Calculated properties

compound & symmetry & method & electronic DOS in a window of about ±0.4 eV centered on the Fermi energy [states/eV per atom] \\
\hline
triclinic Ti$_{5}$Hf$_{2}$C$_{2}$N$_{5}$ & P$\bar{1}$, no. 2 & r²SCAN-L & 0.333 \\